Relaxed structures from a DFT study of interstitial V at the perfect screw dislocation in Si (Fd-3m)

They can include metastable forms and reference structures, such as a clean host or a free molecule. Learned potentials proposed many of the starting structures, and made any amorphous part.

The defect in the dipole's cell (Si576V, charge +2, net moment 3 μB), relaxed in r2SCAN:
577
Lattice="20.3435 -18.8596 1.9249 19.8426 18.8596 -1.9245 0 0 15.3992" pbc="T T T"
Si 28.853 9.884 -0.855
Si 13.282 8.961 -0.694
Si 26.631 9.103 -0.674
Si 13.28 6.605 -0.623
Si 26.606 6.758 -0.647
Si 15.501 9.769 -0.561
Si 24.41 13.007 -0.555
Si 24.404 5.931 -0.473
Si 19.97 9.031 -0.482
Si 22.189 9.84 -0.509
Si 15.5 12.13 -0.55
Si 22.188 12.197 -0.476
Si 17.721 12.926 -0.459
Si 17.762 5.864 -0.45
Si 19.977 6.676 -0.426
Si 17.703 15.282 -0.351
Si 17.789 3.513 -0.302
Si 24.375 3.579 -0.313
Si 19.915 16.097 -0.314
Si 22.187 2.756 -0.25
Si 19.859 18.45 -0.086
Si 15.736 0.358 -0.018
Si 22.275 0.403 -0.04
Si 39.059 0.379 -0.031
Si 13.572 -0.456 0.057
Si 5.603 0.437 0.075
Si 28.783 0.548 0.284
Si 32.245 2.693 0.318
Si 5.497 2.781 0.347
Si 34.483 3.476 0.258
Si 24.639 -3.513 0.406
Si 13.505 -2.813 0.37
Si 26.86 -2.7 0.546
Si 7.725 3.505 0.603
Si 11.302 -6.013 0.744
Si 11.319 -3.696 0.659
Si 7.712 5.879 0.7
Si 29.141 -6.677 0.836
Si 29.969 6.765 1.017
Si 9.924 9.01 0.968
Si 30.002 9.101 1.015
Si 9.039 -6.633 1.1
Si 9.926 6.647 1.05
Si 31.354 -5.904 1.17
Si 12.159 9.755 1.185
Si 31.344 -3.526 1.253
Si 27.732 6.032 1.255
Si 25.528 9.865 1.295
Si 25.537 12.226 1.333
Si 6.766 -2.665 1.391
Si 12.207 2.673 1.354
Si 27.664 3.715 1.355
Si 14.41 5.838 1.35
Si 16.633 6.636 1.446
Si 16.626 8.99 1.38
Si 23.306 9.067 1.409
Si 18.845 9.797 1.438
Si 14.379 12.904 1.36
Si 4.549 -3.49 1.501
Si 33.572 -2.79 1.472
Si 14.426 3.481 1.501
Si 21.092 5.897 1.515
Si 23.305 6.712 1.461
Si 18.84 12.152 1.463
Si 21.057 12.96 1.467
Si 10.29 -0.55 1.61
Si 25.51 2.79 1.601
Si 21.035 15.314 1.586
Si 33.467 -0.436 1.712
Si 18.901 2.726 1.666
Si 21.105 3.542 1.665
Si 35.698 0.352 1.849
Si 23.326 -0.394 1.939
Si 2.205 0.409 1.883
Si 12.408 0.351 1.891
Si 18.985 0.376 1.923
Si 25.489 0.427 1.872
Si 16.779 -0.439 1.967
Si 6.684 -0.34 2.023
Si 19.121 -16.129 2.108
Si 35.627 2.697 2.145
Si 21.346 -15.314 2.163
Si 21.272 -3.551 2.218
Si 16.831 -2.791 2.195
Si 21.345 -12.961 2.321
Si 19.085 -6.71 2.343
Si 14.619 -3.593 2.3
Si 23.483 -2.736 2.266
Si 4.363 3.569 2.263
Si 16.878 -12.226 2.36
Si 23.564 -12.157 2.402
Si 16.872 -9.869 2.424
Si 23.561 -9.799 2.439
Si 19.094 -9.066 2.38
Si 14.633 -5.947 2.43
Si 21.303 -5.904 2.353
Si 14.653 -13.03 2.456
Si 25.786 -6.638 2.515
Si 10.154 -2.77 2.528
Si 31.133 3.488 2.528
Si 12.41 -9.086 2.648
Si 25.782 -8.993 2.577
Si 12.418 -6.739 2.65
Si 28.035 -3.506 2.583
Si 8.822 2.866 2.649
Si 28.023 -5.875 2.7
Si 28.796 0.553 2.814
Si 31.155 5.845 2.79
Si 8.715 0.562 2.932
Si 11.059 5.844 3.043
Si 28.881 9.849 2.994
Si 32.505 -6.753 3.091
Si 7.925 -5.846 3.09
Si 28.903 2.856 3.123
Si 7.944 -3.482 3.182
Si 30.244 -2.783 3.208
Si 11.065 3.478 3.185
Si 13.282 6.628 3.232
Si 26.641 6.735 3.231
Si 13.275 8.99 3.16
Si 26.651 9.089 3.2
Si 15.505 9.762 3.285
Si 22.184 9.836 3.344
Si 15.505 12.112 3.292
Si 24.403 12.998 3.292
Si 34.717 -3.598 3.382
Si 17.754 5.862 3.402
Si 24.428 5.93 3.384
Si 19.973 6.672 3.427
Si 19.965 9.027 3.369
Si 22.182 12.193 3.375
Si 17.719 12.926 3.39
Si 36.931 -2.797 3.509
Si 3.4 -2.726 3.478
Si 15.559 2.691 3.488
Si 17.773 3.506 3.55
Si 24.439 3.576 3.529
Si 17.707 15.281 3.498
Si 19.916 16.096 3.539
Si 22.233 2.757 3.609
Si 26.768 -0.354 3.731
Si 36.895 -0.444 3.715
Si 3.252 -0.385 3.8
Si 15.605 0.349 3.841
Si 32.503 0.328 3.792
Si 39.099 0.375 3.79
Si 19.854 18.445 3.785
Si 13.38 -0.465 3.94
Si 20.098 -0.413 3.876
Si 5.415 0.431 3.89
Si 22.289 0.406 3.856
Si 22.495 -16.1 4.058
Si 18.013 -15.351 4.076
Si 17.948 -3.578 4.135
Si 20.159 -2.764 4.114
Si 30.382 -0.561 4.119
Si 24.632 -3.499 4.25
Si 13.491 -2.809 4.219
Si 5.483 2.79 4.187
Si 34.544 3.483 4.169
Si 18.002 -12.997 4.26
Si 24.688 -12.938 4.327
Si 20.225 -12.189 4.256
Si 20.217 -9.831 4.306
Si 22.44 -9.027 4.349
Si 15.754 -6.734 4.341
Si 22.434 -6.668 4.302
Si 17.972 -5.933 4.263
Si 32.336 2.649 4.343
Si 13.537 -12.247 4.446
Si 15.758 -9.091 4.369
Si 24.657 -5.861 4.397
Si 26.853 -2.681 4.365
Si 26.91 -12.157 4.502
Si 13.539 -9.894 4.517
Si 26.908 -9.803 4.517
Si 11.259 -3.528 4.473
Si 7.664 3.681 4.484
Si 11.265 -5.902 4.578
Si 7.67 5.999 4.565
Si 29.144 -6.696 4.688
Si 29.137 -9.054 4.763
Si 30.027 6.611 4.818
Si 9.927 9.016 4.819
Si 30.034 8.991 4.838
Si 9.921 6.659 4.895
Si 9.047 -6.65 4.959
Si 31.397 -6.035 5.005
Si 31.414 -3.716 5.067
Si 27.803 5.881 5.094
Si 12.156 9.763 5.063
Si 25.524 9.871 5.14
Si 6.771 -2.695 5.218
Si 12.211 2.642 5.232
Si 27.836 3.515 5.187
Si 14.405 5.826 5.198
Si 16.621 8.993 5.236
Si 25.527 12.226 5.187
Si 14.395 12.861 5.213
Si 4.55 -3.504 5.345
Si 33.613 -2.854 5.319
Si 16.626 6.635 5.299
Si 23.317 6.708 5.31
Si 23.307 9.064 5.259
Si 18.842 9.799 5.288
Si 18.84 12.155 5.313
Si 21.058 12.967 5.317
Si 25.601 2.767 5.437
Si 14.427 3.463 5.355
Si 21.098 5.899 5.366
Si 21.041 15.323 5.437
Si 8.693 0.528 5.451
Si 18.902 2.727 5.509
Si 21.113 3.545 5.503
Si 33.712 -0.503 5.588
Si 6.574 -0.371 5.733
Si 35.868 0.335 5.699
Si 18.966 0.375 5.746
Si 25.695 0.421 5.685
Si 16.776 -0.443 5.769
Si 23.464 -0.386 5.781
Si 2.214 0.407 5.781
Si 19.187 -16.133 5.948
Si 12.3 0.318 5.884
Si 21.394 -15.319 6.004
Si 16.823 -2.794 6.035
Si 35.763 2.683 5.971
Si 14.613 -3.603 6.145
Si 21.286 -3.54 6.071
Si 23.503 -2.729 6.123
Si 4.378 3.57 6.116
Si 21.356 -12.965 6.166
Si 16.888 -12.219 6.22
Si 23.574 -12.16 6.249
Si 19.1 -9.058 6.234
Si 19.091 -6.703 6.196
Si 21.311 -5.896 6.205
Si 14.667 -13.026 6.322
Si 16.878 -9.863 6.278
Si 23.565 -9.805 6.286
Si 14.631 -5.958 6.271
Si 25.792 -9.024 6.419
Si 25.784 -6.662 6.358
Si 28.011 -3.513 6.403
Si 8.822 2.751 6.357
Si 12.41 -9.099 6.468
Si 12.408 -6.74 6.452
Si 28.01 -5.88 6.542
Si 10.162 -2.886 6.518
Si 30.376 -0.587 6.65
Si 31.192 3.392 6.581
Si 31.173 5.804 6.706
Si 10.266 -0.58 6.787
Si 28.892 9.794 6.803
Si 7.913 -5.86 6.94
Si 30.265 -2.899 6.912
Si 11.04 5.84 6.887
Si 32.503 -6.744 6.989
Si 11.027 3.473 7.007
Si 26.676 6.708 7.023
Si 13.28 8.958 7.008
Si 26.657 9.062 7.021
Si 7.915 -3.493 7.058
Si 28.918 2.693 7.15
Si 13.276 6.603 7.078
Si 15.501 9.76 7.147
Si 24.404 13.011 7.147
Si 34.746 -3.662 7.22
Si 24.45 5.917 7.227
Si 19.965 9.034 7.219
Si 22.184 9.844 7.189
Si 15.505 12.115 7.165
Si 22.183 12.202 7.225
Si 17.722 12.919 7.246
Si 3.415 -2.723 7.325
Si 15.572 2.698 7.342
Si 24.465 3.562 7.347
Si 17.756 5.869 7.251
Si 19.973 6.678 7.273
Si 36.94 -2.815 7.368
Si 22.243 2.752 7.44
Si 17.779 3.515 7.395
Si 17.71 15.271 7.357
Si 19.918 16.094 7.393
Si 32.476 0.223 7.464
Si 36.917 -0.466 7.609
Si 19.868 18.445 7.623
Si 3.379 -0.379 7.665
Si 20.078 -0.414 7.699
Si 26.667 -0.399 7.729
Si 15.731 0.356 7.681
Si 22.288 0.399 7.655
Si 39.099 0.368 7.661
Si 13.568 -0.46 7.756
Si 5.601 0.442 7.776
Si 22.519 -16.098 7.915
Si 18.107 -15.341 7.911
Si 34.695 3.471 7.944
Si 17.939 -3.575 7.981
Si 20.152 -2.765 7.959
Si 28.794 0.486 8.042
Si 5.49 2.785 8.045
Si 18.025 -12.993 8.111
Si 20.24 -12.183 8.103
Si 17.965 -5.932 8.112
Si 24.639 -3.52 8.102
Si 13.502 -2.819 8.069
Si 24.693 -12.935 8.185
Si 20.225 -9.83 8.154
Si 15.755 -9.095 8.224
Si 22.446 -9.027 8.197
Si 15.744 -6.736 8.193
Si 22.435 -6.672 8.151
Si 24.659 -5.876 8.244
Si 26.864 -2.721 8.241
Si 13.549 -12.251 8.318
Si 32.59 2.486 8.269
Si 7.721 3.505 8.303
Si 26.906 -12.136 8.401
Si 13.524 -9.88 8.368
Si 26.906 -9.786 8.395
Si 11.306 -6.024 8.437
Si 11.316 -3.704 8.356
Si 7.71 5.879 8.4
Si 29.14 -6.685 8.534
Si 29.141 -9.047 8.616
Si 9.922 9.009 8.67
Si 30.033 9.079 8.718
Si 9.059 -6.693 8.787
Si 9.924 6.646 8.751
Si 30.048 6.713 8.751
Si 31.356 -5.926 8.87
V 30.191 4.222 8.944
Si 12.158 9.751 8.889
Si 31.359 -3.555 8.95
Si 27.774 5.977 8.963
Si 25.534 9.85 8.975
Si 25.54 12.216 9.021
Si 33.628 -2.938 9.141
Si 6.759 -2.657 9.088
Si 12.2 2.673 9.053
Si 27.707 3.632 9.057
Si 14.405 5.838 9.051
Si 16.627 6.637 9.149
Si 23.314 6.706 9.143
Si 16.622 8.993 9.091
Si 23.308 9.062 9.097
Si 18.841 9.799 9.141
Si 14.382 12.889 9.082
Si 4.543 -3.486 9.205
Si 14.42 3.48 9.2
Si 21.096 5.895 9.204
Si 18.836 12.153 9.171
Si 21.052 12.962 9.17
Si 10.285 -0.551 9.307
Si 18.901 2.724 9.35
Si 25.517 2.744 9.308
Si 21.11 3.539 9.335
Si 21.031 15.315 9.295
Si 33.575 -0.635 9.359
Si 35.755 0.319 9.523
Si 23.325 -0.401 9.639
Si 12.404 0.35 9.589
Si 2.21 0.41 9.59
Si 18.983 0.375 9.617
Si 25.502 0.387 9.576
Si 16.776 -0.441 9.664
Si 6.678 -0.334 9.726
Si 19.237 -16.137 9.794
Si 35.848 2.68 9.792
Si 21.424 -15.31 9.855
Si 21.274 -3.552 9.917
Si 16.83 -2.794 9.894
Si 21.36 -12.957 10.018
Si 19.087 -6.708 10.043
Si 14.617 -3.595 9.999
Si 23.487 -2.742 9.965
Si 4.37 3.572 9.974
Si 16.901 -12.225 10.074
Si 23.574 -12.152 10.1
Si 16.88 -9.868 10.13
Si 23.567 -9.795 10.138
Si 19.102 -9.064 10.082
Si 14.634 -5.951 10.131
Si 21.306 -5.905 10.053
Si 14.683 -13.045 10.177
Si 25.787 -6.637 10.216
Si 10.152 -2.773 10.222
Si 12.431 -9.087 10.346
Si 25.786 -8.991 10.277
Si 12.415 -6.736 10.35
Si 28.035 -3.508 10.281
Si 28.024 -5.876 10.4
Si 8.815 2.866 10.352
Si 8.713 0.561 10.632
Si 28.798 0.555 10.554
Si 32.588 2.481 10.738
Si 11.057 5.844 10.745
Si 28.861 9.876 10.67
Si 32.506 -6.758 10.798
Si 7.925 -5.854 10.758
Si 31.161 5.934 10.764
Si 7.942 -3.487 10.864
Si 30.247 -2.789 10.892
Si 11.061 3.478 10.886
Si 13.281 6.628 10.935
Si 26.643 6.714 10.935
Si 13.274 8.99 10.865
Si 26.646 9.078 10.882
Si 28.768 2.841 11.036
Si 15.502 9.768 11
Si 22.185 9.834 11.034
Si 15.498 12.123 11.019
Si 24.404 12.998 10.981
Si 34.722 -3.618 11.114
Si 17.752 5.86 11.097
Si 24.418 5.926 11.069
Si 19.97 6.67 11.116
Si 19.965 9.026 11.065
Si 22.184 12.191 11.07
Si 17.715 12.93 11.1
Si 36.933 -2.807 11.218
Si 3.395 -2.722 11.183
Si 15.559 2.691 11.181
Si 17.773 3.504 11.238
Si 24.402 3.574 11.211
Si 17.697 15.286 11.215
Si 19.908 16.098 11.249
Si 32.552 0.202 11.292
Si 22.204 2.75 11.284
Si 36.899 -0.454 11.424
Si 3.247 -0.382 11.509
Si 26.762 -0.353 11.459
Si 15.604 0.349 11.538
Si 39.1 0.371 11.499
Si 19.839 18.448 11.501
Si 13.379 -0.463 11.637
Si 20.091 -0.417 11.571
Si 5.41 0.436 11.595
Si 22.28 0.401 11.551
Si 34.582 3.455 11.642
Si 30.879 3.696 11.678
Si 22.508 -16.1 11.777
Si 18.17 -15.349 11.751
Si 17.946 -3.58 11.834
Si 20.158 -2.768 11.813
Si 30.409 -0.567 11.795
Si 13.49 -2.807 11.917
Si 5.477 2.793 11.901
Si 18.033 -13.001 11.965
Si 24.69 -12.936 12.029
Si 20.245 -12.182 11.958
Si 20.227 -9.827 12.007
Si 22.448 -9.023 12.05
Si 15.752 -6.734 12.043
Si 22.437 -6.665 12.002
Si 17.971 -5.935 11.963
Si 24.633 -3.497 11.952
Si 15.758 -9.092 12.074
Si 24.66 -5.859 12.098
Si 26.857 -2.682 12.072
Si 13.544 -12.243 12.169
Si 26.912 -12.155 12.204
Si 13.532 -9.885 12.229
Si 26.91 -9.8 12.219
Si 11.257 -3.521 12.17
Si 7.661 3.682 12.192
Si 11.263 -5.894 12.275
Si 7.671 6.001 12.267
Si 29.143 -6.69 12.39
Si 29.138 -9.049 12.465
Si 9.928 9.021 12.521
Si 9.038 -6.629 12.631
Si 9.923 6.663 12.596
Si 29.925 6.837 12.597
Si 29.978 9.155 12.565
Si 31.395 -6.024 12.705
Si 31.401 -3.702 12.769
Si 27.748 5.926 12.841
Si 12.156 9.773 12.764
Si 25.517 9.875 12.827
Si 6.772 -2.694 12.906
Si 12.215 2.643 12.931
Si 14.407 5.825 12.898
Si 16.626 8.988 12.937
Si 23.302 9.064 12.95
Si 25.526 12.229 12.874
Si 14.372 12.923 12.922
Si 4.553 -3.505 13.039
Si 33.577 -2.786 13.01
Si 27.612 3.554 12.974
Si 16.63 6.631 12.999
Si 23.3 6.709 12.999
Si 18.847 9.796 12.988
Si 18.844 12.153 13.014
Si 21.063 12.964 13.016
Si 14.433 3.463 13.054
Si 21.085 5.898 13.054
Si 21.045 15.32 13.137
Si 8.696 0.53 13.152
Si 18.893 2.725 13.199
Si 25.443 2.774 13.168
Si 21.099 3.545 13.192
Si 33.655 -0.401 13.267
Si 6.576 -0.37 13.428
Si 35.836 0.346 13.39
Si 18.964 0.375 13.444
Si 25.664 0.432 13.398
Si 16.775 -0.442 13.467
Si 23.444 -0.391 13.483
Si 2.202 0.408 13.491
Si 12.303 0.32 13.585
Si 35.591 2.68 13.638
Si 19.194 -16.14 13.686
Si 21.398 -15.322 13.73
Si 16.824 -2.791 13.734
Si 14.614 -3.594 13.844
Si 21.281 -3.544 13.772
Si 23.497 -2.732 13.825
Si 4.365 3.569 13.833
Si 21.361 -12.967 13.872
Si 16.887 -12.234 13.917
Si 19.097 -9.064 13.932
Si 19.088 -6.707 13.897
Si 21.308 -5.9 13.905
Si 14.665 -13.059 14.014
Si 23.577 -12.16 13.953
Si 16.874 -9.873 13.978
Si 23.566 -9.805 13.989
Si 14.633 -5.946 13.971
Si 25.792 -9.022 14.122
Si 25.783 -6.66 14.06
Si 28.003 -3.508 14.111
Si 8.827 2.752 14.057
Si 12.398 -9.069 14.176
Si 12.408 -6.716 14.153
Si 28.007 -5.875 14.245
Si 10.163 -2.883 14.217
Si 30.836 3.738 14.161
Si 30.355 -0.566 14.317
Si 31.075 6.037 14.437
Si 10.268 -0.578 14.489
Si 7.907 -5.846 14.629
Si 30.248 -2.876 14.611
Si 11.043 5.841 14.586
Si 32.498 -6.73 14.692
Si 7.913 -3.485 14.747
Si 11.033 3.474 14.707
Si 34.695 -3.572 14.943
Si 28.775 2.815 14.883
Si 3.419 -2.726 15.022
Si 15.579 2.699 15.043
Si 36.913 -2.788 15.073
Si 32.387 0.359 15.147
Si 36.868 -0.437 15.323
Si 3.38 -0.382 15.364
Si 20.071 -0.415 15.4
Si 26.661 -0.369 15.434
Si 22.499 -16.099 15.644
Si 17.988 -15.35 15.598
Si 17.938 -3.573 15.681
Si 20.149 -2.765 15.66
Si 18.012 -13.001 15.811
Si 20.231 -12.191 15.802
Si 17.964 -5.929 15.811
Si 24.692 -12.936 15.89
Si 20.219 -9.835 15.854
Si 15.751 -9.085 15.918
Si 22.441 -9.03 15.897
Si 15.745 -6.729 15.891
Si 22.433 -6.673 15.852
Si 24.657 -5.872 15.945
Si 13.509 -12.23 15.998
Si 26.906 -12.135 16.103
Si 13.523 -9.865 16.063
Si 26.907 -9.784 16.096
Si 29.142 -9.041 16.316
